{"formula": "InUI6", "sg": "R-3", "xc": "r2SCAN+U", "calculated Eg^dir [eV]": 0.66, "calculated band gap including spin-orbit coupling [eV]": 0.49}
{"formula": "Dy5 Mn2 O12", "sg": "C2/m, monoclinic", "xc": "r2SCAN+U", "Mn site magnetic moment without 4f moments [μ_B]": 2.56}